Computed values

hybrid DFT (HSE06) run on Ca2Au2Zn intermetallic (P4/mbm), (100)-oriented surface, 3.7 Å film finished: calculated band gap = 0.00 eV
hybrid DFT (HSE06) run on WTi3O8 (tungsten titanium oxide) (P2/m), neutral tungsten-on-titanium antisite defect (W(Ti)) (site 1 of 2), 24-atom cell (remark: doubtful: the cells may differ in a second way, such as a distortion that only some of them made, so their differences needn't come from the stated change) finished: density of states N(E) averaged over approximately EF ± 0.4 eV = 0.236 states/eV per atom
DFT-PBEsol run on PtAu4Ag intermetallic (Cmmm), neutral platinum-on-silver antisite defect (Pt(Ag)), 36-atom cell, from the pure elements (remark: doubtful) finished: E_f = 0.15 eV
DFT (r2SCAN) run on CaAl2O4 (P21/m), Zr substituting for Al (site 2 of 2), 1 in 8 finished: substitution energy = 3.18 eV